Computed values

monoclinic BiI₃O₉ (P2₁/c)
functional: r2SCAN
hole self-trapping energy: 0.54 eV
depth of the self-trapped hole's level: 1.97 eV

triclinic ordered Cs₃Ta₂.₅Nb₀.₅OF₁₇ (P1)
functional: r2SCAN+rVV10
hole self-trapping energy: 2.17 eV
depth of the self-trapped hole's level: 4.08 eV

Al3H4F5 (C2/c)
functional: r2SCAN
hole self-trapping energy: 1.19 eV
depth of the self-trapped hole's level: 3.90 eV

Li4TiO4 (Cmcm)
functional: r2SCAN
hole self-trapping energy: 0.68 eV
depth of the self-trapped hole's level: 1.72 eV
depth of the level of a hole self-trapped on O: 1.72 eV

triclinic Sm₄(HO₂)(SeO₃)₄(OH)₃·4H₂O (P1)
functional: r2SCAN+rVV10
hole self-trapping energy: 1.27 eV
depth of the self-trapped hole's level: 2.86 eV

orthorhombic ZnOHF (Pnma)
functional: r2SCAN
hole self-trapping energy: 0.52 eV
depth of the self-trapped hole's level: 1.69 eV

Ba3ZnTa2O9 (P-3m1)
functional: r2SCAN
hole self-trapping energy: 0.55 eV
depth of the self-trapped hole's level: 1.79 eV

rhombohedral In₃ScO₆ (R-3)
functional: r2SCAN
hole self-trapping energy: 0.46 eV
depth of the self-trapped hole's level: 1.35 eV

orthorhombic perovskite TiCaO₃
functional: r2SCAN
hole self-trapping energy: 0.48 eV
depth of the self-trapped hole's level: 1.34 eV

triclinic KSbF₅ (P1)
functional: r2SCAN+rVV10
hole self-trapping energy: 1.34 eV
depth of the self-trapped hole's level: 2.86 eV

ZnWO4 (P2/c)
functional: r2SCAN
hole self-trapping energy: 0.41 eV
depth of the self-trapped hole's level: 1.51 eV

rhombohedral W₂O₉B₂ (R-3c)
functional: r2SCAN+rVV10
hole self-trapping energy: 0.91 eV
depth of the self-trapped hole's level: 2.23 eV